[r²SCAN molecular dynamics] rearranged form of amorphous HfO2 with F, then modified (added HF: 0.8 per nm²), recoil ejection of OH from the surface, OH recoiling as a unit along the outward normal, bound to the surface by 2 O–Hf bonds, its O initially 2.52 Å below the uppermost atom, 1.19 nm² supercell at 0 K (remark: not checked against measurements; a learned potential made the glass): outward kinetic energy left to the OH once it has escaped (estimated after a recoil of 11.13 eV) = 0.58 eV, outward kinetic energy left to the OH once it has escaped (estimated after a recoil of 11.83 eV) = 1.52 eV